Calculated properties

TM gives tetragonal RhNi2Ag3 (space group P4/mmm) a net magnetization of 0.2 μ_B/atom.
MS1 predicts that tetragonal Ag2RhCu (space group P4mm) has a net magnetization of 0.2 μ_B/atom.
PBEsol+SOC gives tetragonal Cu4Co4Pt2MnNi (space group I4/mmm) a net magnetization of 1.0 μ_B/atom.
DFT-r2SCAN gives rhombohedral LaBiTiAlO6 (space group R3) a net magnetization of 0.1 μ_B/atom.
DFT (LDA) predicts that cubic Ba2ZrFeO6 (space group Fm-3m) has a net magnetization of 0.3 μ_B/atom.
optB88-vdW+SOC gives cubic NiV (space group Pm-3m) a net magnetization of 0.6 μ_B/atom.
PBEsol+SOC predicts that monoclinic ZrTiV2S8 (space group C2/m) has a net magnetization of 0.2 μ_B/atom.
DFT-HSE06 gives cubic MoRu (space group Pm-3m) (remark: doubtful) a net magnetization of 0.7 μ_B/atom.
DFT-r2SCAN predicts that rhombohedral CdIrF6 (space group R-3) has a net magnetization of 0.1 μ_B/atom.
DFT-r2SCAN gives L21 MnPd2In (+1.5% biaxial strain in the (001) plane, other dimensions held) a net magnetization of 1.1 μ_B/atom.
PBEsol+SOC gives monoclinic Zr3TiAu4Al4 (space group C2/m) a net magnetization of 0.1 μ_B/atom.
vdW-DF2 predicts that rhombohedral MnSiO3 (manganese metasilicate) (space group R-3) has a net magnetization of 0.0 μ_B/atom.